Calculated properties

According to rev-vdW-DF2, CH₃ on Cp-precovered Rh(211) (1.7 Cp/nm²) (A = 1.78 nm²) (remark: the search may have missed a lower arrangement of the layer) has a minimum adsorbate–surface C–Rh distance of 2.10 angstrom, a minimum adsorbate–surface H–Rh distance of 1.93 angstrom and a longest carbon-hydrogen bond length in the adsorbate of 1.15 angstrom.